Calculated properties

a vacancy of Al at the 180° domain wall on (21-30) in wurtzite AlN (an IDB* with a kink every 2½ cells, whose step moves those kinks, charge -3, one defect per 123 Å² of wall) was studied in HSE06 on r2SCAN+rVV10 geometries (remark: not checked against measurements; uncorrected for its images' field, which can attract the wall), where its size of its energy difference between the two domains equals 0.000 eV.

N dopant on the O site at the 180° (010) domain wall in orthorhombic Pca2_1 ZrO2 (same tetragonal distortion in both domains, no polar-layer offset, q = -1, defect at nonpolar parent coordinates (0.25, 0.75, 0.25), 3-coordinate O site, 54 Å² of DW per defect) was studied in HSE06 on r2SCAN+rVV10 geometries (remark: not checked against measurements; uncorrected for its images' field, which can attract the wall), where its size of its energy difference between the two domains equals 0.002 eV.

Within r2SCAN on r2SCAN+rVV10 geometries, Gd in place of Zr at the 180° domain wall on (100) in polar orthorhombic (Pca21) ZrO2 (with the tetragonal pattern kept and the polar layers in register, charge -1, defect at (0, 0, 0) of the non-polar parent's cell, one defect per 51 Å² of wall) (remark: not checked against measurements; uncorrected for its images' field, which can attract the wall) is found to have a size of its energy difference between the two domains of 0.004 eV.

Gd substituting for Hf paired with an O vacancy at the 180° domain wall on (100) in polar orthorhombic (Pca2₁) HfO2 (tetragonal order reversed, polar layers in registry, q = +1 e, defect sites (0, 0, 0) and (0.25, -0.25, 0.25) referred to the non-polar parent cell, O site with CN = 3, 1 defect / 51 Å² of wall) was studied in r2SCAN on r2SCAN+rVV10 geometries (remark: not checked against measurements; uncorrected for its images' field, which can attract the wall), where its size of its energy difference between the two domains equals 0.014 eV.